{"compound": "cubic Mg5Pd6Ag4Si16", "space_group": "F-43m", "method": "r2SCAN meta-GGA", "net magnetic moment [μB/atom]": 0.0}